Computed values

* Ge1 Sb1 Zr1 (Pnma): r2SCAN meta-GGA density 7.39 g/cm³, energy above competing phases 37 meV/atom, cohesive energy 4.65 eV/atom, states at Fermi level 0.42 per eV per atom
* In1 Pd2 Pr1 (Fm3̄m): r2SCAN meta-GGA (remark: 4f moments left out) magnetic moment 0.00 μB per atom